When monoclinic InGaAl2O6 (No. 8) is calculated with DFT (PBE), the cell volume per atom is 11.3 Å3/atom.
When Al8P4SbAs3 (R3m) is calculated with PET-MAD-S 1.6 (machine-learned potential), the cell volume per atom is 22.5 Å3/atom.